First-principles data

PET-MAD-S 1.6 (machine-learned potential) predicts that Ga2AlInAs3Sb (space group Cm) has an energy of mixing from Ga2Al2As3Sb and Ga2In2As3Sb in the Cmm2 structure of 5.819 meV/atom.